Simulation summary

PbO, ultrathin sheet, uniaxial strain of +2% parallel to the shortest primitive vector, no Poisson relaxation by PBE+D3(BJ) -> CBM depth below vacuum 2.07 eV
YLiSi (space group P-62m) by DFT-LDA (remark: doubtful) -> DOS near E_F (about ±0.2 eV) 0.106 states/eV per atom